near-interface Si dangling bond with three C back-bonds at nitrided SiO2 on polar-face 4H-SiC, 0.7 Å into the 4H-SiC from interface 1, the Si face, (0001), of 4H-SiC against nitrided SiO2, total charge 0, reaction: Si• + HF → Si-F + H
functional: LC-ωPBE
remark: one path at one site in one model; the reactants have a lower arrangement; not checked against measurements
energy of the initial state relative to the neutral dangling bond alone and HF in the gas: 0.19 eV

Si₂Ge≡Si• centre near the HfO2/SiO2/Si0.75Ge0.25(001) interface, Si0.75Ge0.25 pseudomorphically strained to Si, 0.4 Å into the Si0.75Ge0.25 from interface 1, the upper (001) face of Si0.75Ge0.25 against SiO2, total charge 0, reaction: among the atoms of Si• + HF, a step that breaks Ge-Si, Hf-F and O-H and forms Si-F and Si-H
functional: hybrid DFT (HSE06)
remark: one path at one site in one model; not checked against measurements
energy of the initial state relative to the neutral dangling bond alone and HF in the gas: -1.75 eV
energy of the final state relative to the neutral dangling bond alone and HF in the gas: -0.83 eV
reaction energy from separated reactants to separated products: 0.26 eV